Q: What does a mean-field microkinetic model on optB88-vdW//rev-vdW-DF2 (worse than guessing on published processes) give for thermal ALD, film: WSi2, starting surface: tetragonal WSi2(112), Si-terminated, pulse sequence: WOF4, SiH2Cl2 (doses: 10 Pa for 2 s then 100 Pa for 10 s, with 5 s purges) (remark: this model missed its lab check; some by-products' volatility is assumed; saturation is unsure, as dense layers rebuild the surface; no growth of WSi2, with solid SiO2 favoured; that may be false, as this functional puts deposition too far uphill; not yet steady)?
A: The net Si growth per cycle (200 °C) is 0.00 atoms/nm², the net W growth per cycle (200 °C) is 0.013 atoms/nm², the net Si growth per cycle (400 °C) is 0.13 atoms/nm² and the net W growth per cycle (400 °C) is 0.00 atoms/nm².

Q: What does a mean-field microkinetic model on rev-vdW-DF2 (worse than guessing on published processes) give for thermal ALD of TiSi2 on Si-terminated C54-TiSi2(111) from Ti(CH3)2Cp2, then Si2H6 (doses: 10 Pa for 2 s then 100 Pa for 10 s, with 5 s purges) (remark: this model missed its lab check; the model has no sink for the precursor's carbon, so any that stays limits growth; saturation is unsure, as dense layers rebuild the surface; no growth of TiSi2, with solid SiC favoured; that may be false, as this functional puts deposition too far uphill)?
A: The net Si growth per cycle (100 °C) is 0.00 atoms/nm², the net Ti growth per cycle (100 °C) is 0.00 atoms/nm², the net Si growth per cycle (200 °C) is 0.00 atoms/nm², the net Ti growth per cycle (200 °C) is 0.00 atoms/nm², the net Si growth per cycle (300 °C) is 0.00 atoms/nm² and the net Ti growth per cycle (300 °C) is 0.00 atoms/nm².

Q: What does a mean-field microkinetic model on rev-vdW-DF2 (worse than guessing on published processes) give for thermal ALD of TaSi2 on Si-terminated TaSi2(10-12) from TaBr5, then Si2H6 (doses: 10 Pa for 2 s then 100 Pa for 10 s, with 5 s purges) (remark: this model missed its lab check; some by-products' volatility is assumed; saturation is unsure, as dense layers rebuild the surface; self-limited growth)?
A: The net Si growth per cycle (300 °C) is 2.9 atoms/nm² and the net Ta growth per cycle (300 °C) is 1.5 atoms/nm².

Task: estimate the a mean-field microkinetic model on optB88-vdW//rev-vdW-DF2 (worse than guessing on published processes) result for thermally activated ALD of TiSi on the (210) plane of TiSi terminated by silicon (cell edges a > c > b), dosing TiBr4 and then Si3H8 (doses: 10 Pa for 2 s then 100 Pa for 10 s, with 5 s purges) (remark: this model missed its lab check; no growth of TiSi; that may be false, as this functional puts deposition too far uphill).
Answer: net Si growth per cycle (100 °C) 0.00 atoms/nm², net Ti growth per cycle (100 °C) 0.00 atoms/nm², net Si growth per cycle (200 °C) 0.00 atoms/nm², net Ti growth per cycle (200 °C) 0.00 atoms/nm², net Si growth per cycle (300 °C) 0.00 atoms/nm² and net Ti growth per cycle (300 °C) 0.00 atoms/nm²